First-principles data

| Compound | Case | Method | Remark | Lowest single-hop barrier (charge -1, F moves to another place) [eV] |
|---|---|---|---|---|
| F_i in amorphous InGaZnO₄ generated with a cooling rate of 270 K/ps | average over sites | DD-PBE0 | a learned potential made the glass; not checked against measurements; a lower hop is often missed; one hop doesn't show how mobile it is | 0.96 |